DFT results

We ran PBEsol on r2SCAN+rVV10 geometries on an isolated TiO<sub>2</sub>(112) slab of 6 cation layers cleaved from bulk anatase (I41/amd) (with 1 × (3 O replaced by 2 N) on each face per 29 Å² cell) (remark: not checked against measurements; these methods wrongly put other TiO2 phases below rutile) and found that its energy relative to the bulk rutile (P42/mnm) phase and free NH3 and H2O at 0 K is 978.3 meV per cation and its energy of the parent bulk crystal relative to bulk rutile (P42/mnm) is -63.4 meV per cation.